{"compound": "W₄HfSi₃C₈", "space_group": "P3m1", "method": "r2SCAN meta-GGA", "lattice constant a [Å]": 3.165, "lattice constant c [Å]": 22.62, "density [g/cm³]": 9.260, "mean distance to the nearest neighbour [Å]": 1.960}